Calculated properties

r²SCAN predicts that an O vacancy with 2 N in place of 2 O beside it near the interface of amorphous Al2O3 on β-Ga2O3(-201) (z = 1.1 Å into amorphous Al2O3, with z = 0 at interface 1) (remark: one site in one model; a lower structure may be missing; involves a charge at which two N have bonded as N2 or its anion; the defect moves or rebonds away from this site; includes a wider rearrangement of the stack; not checked against measurements) has a passivation reaction energy (negative if exothermic) exchanging atoms with N2 molecules and O2 molecules (Fermi level at mid-gap of β-Ga2O3) of 5.73 eV.